Simulation summary

- Pt4S2Se3Te3 (P1, no. 1): r2SCAN+D3(BJ) lattice constant a 3.814 Å, lattice constant b 6.583 Å, lattice constant c 10.99 Å
- gamma-indium monoselenide (R3m, no. 160), Nb_Se (site 1 of 2), 1 in 14: r2SCAN+rVV10 net spin moment of the cell 1 μB, largest spin moment on one atom 1.046 μB
- Ta3WIr4 (Pmmm, no. 47), Cu_Ir (next to 4 Ir and 8 Ta), 1 in 16: PBEsol substitution energy 1.34 eV
- Pd7Al3 (C2/m, no. 12), (110) face, 7.7 Å film: r2SCAN+D3(BJ) (remark: doubtful: it includes the strain energy of another functional's geometry) surface energy 2.18 J/m²
- fluorite-type cobalt disilicide, Sn_Co, 1 in 8: r²SCAN density of states within about 0.4 eV of the Fermi level 0.201 states/eV per atom
- PdNiIn2 (Fm-3m, no. 225), (110) face, 6.8 Å film: LDA work function 4.57 eV
- Rh3BSn (I4/mcm, no. 140), (100) face, 5.7 Å film: PBEsol work function 4.39 eV
- Y7Rh3 (P6_3mc, no. 186), V_Y^0 (site 1 of 3), 40-atom cell: PBEsol density of states within about 0.4 eV of the Fermi level 0.941 states/eV per atom
- Ru4Ni3 (C2/m, no. 12), (001) face, 22.8 Å film: LDA (remark: doubtful: it includes the strain energy of another functional's geometry) surface energy 3.27 J/m²
- TiTa2NbCo8 (Cm): r²SCAN lattice constant a 8.255 Å, lattice constant b 4.766 Å, lattice constant c 8.252 Å
- MnB4 (manganese tetraboride) (Pnnm, no. 58): PBEsol density of states within about 0.2 eV of the Fermi level 0.183 states/eV per atom, spin polarisation near the Fermi level -15.74 %, largest spin moment on one atom 0.537 μB
- AgCd2AlO4 (I-42m), (100) surface, 5.1 Å film: HSE12s (remark: doubtful: this k-mesh is coarse for a metal) electron affinity 4.98 eV
- CuNiO2, (100)-oriented film, about 7 Å thick (on the ordered crystal's own axes), with Li for the outermost Cu: BEEF-vdW net moment 0.08 μB per atom
- HgZnC4N4S4 (P1, no. 1), V_N^0, 28-atom cell: GW (G₀W₀@r2SCAN) (remark: doubtful) calculated widest gap near the Fermi level 2.026 eV
- Mo3PdSe8 (R-3, no. 148): PBEsol net moment 0.30 μB per atom
- Ag2Bi2O2SSe (P4mm, no. 99), Pb_Bi (site 2 of 2), 1 in 8: HSE06+D3(BJ) calculated widest gap near the Fermi level 1.192 eV, calculated gap between filled and empty levels 0.000 eV